- a-HfO2 (6.7 OH/nm²), dichlorobis(cyclopentadienyl)hafnium adsorbed, 1.19 nm² periodic slab model: r²SCAN+rVV10 (remark: not checked against measurements; one patch of a glass that a learned potential made) E_ads of the molecule (negative = bound) -1.34 eV